First-principles data

Q: What does PBE0-D3(BJ)//ωB97X-D3(BJ) give for the gas-phase dissociative ionization e⁻ + GeF2Cl2 → GeF2Cl + Cl⁺ + 2 e⁻ (remark: not checked against measurements)?
A: The 0 K thermochemical threshold energy is 16.83 eV.

Q: What does ωB97M-V//ωB97X-D3(BJ) give for the gas-phase dissociative electron attachment e⁻ + 2-C5F8 → C2F5 + CF3CC⁻ (parent molecule: octafluoro-2-pentyne) (remark: not checked against measurements)?
A: The 0 K thermochemical threshold energy is 1.19 eV.

Q: What does PBE0-D3(BJ)//ωB97X-D3(BJ) give for the gas-phase dissociative ionization e⁻ + RhF5 → RhF4⁺ + F + 2 e⁻ (remark: not checked against measurements; a ground state's spin is unsure)?
A: The 0 K thermochemical threshold energy is 13.86 eV.

Q: What does CCSD(T)//ωB97X-D3(BJ) give for formation of the OH⁺ fragment ion via e⁻ + Fe(OH) → Fe + OH⁺ + 2e⁻ in the gas phase (remark: not checked against measurements; a ground state's spin is unsure)?
A: The 0 K thermochemical threshold energy is 16.39 eV.

Q: What does CCSD(T)//ωB97X-D3(BJ) give for the electron-attachment-induced fragmentation of vapor-phase GaHBr into GaBr⁻ and neutral H (remark: not checked against measurements)?
A: The 0 K thermochemical threshold energy is 0.65 eV.

Task: estimate the B2GP-PLYP-D3(BJ)//ωB97X-D3(BJ) result for the gas-phase dissociative electron attachment e⁻ + TaCl2(OEt) → TaCl(OEt) + Cl⁻ (remark: not checked against measurements; a ground state's spin is unsure).
Answer: 0 K thermochemical threshold energy 1.26 eV

Q: What does B2GP-PLYP-D3(BJ)//ωB97X-D3(BJ) give for the gas-phase electron-impact dissociative ionization e + RuBr(CO)₃ → Ru(CO)₃⁺ + Br + 2e (remark: not checked against measurements)?
A: The 0 K thermochemical threshold energy is 10.60 eV.

Task: estimate the B2GP-PLYP-D3(BJ)//ωB97X-D3(BJ) result for Mo(CO)₃(NH₃)⁻ formation through loss of neutral CO in DEA to gaseous Mo(CO)₄(NH₃) (remark: not checked against measurements).
Answer: 0 K thermochemical threshold energy 0.78 eV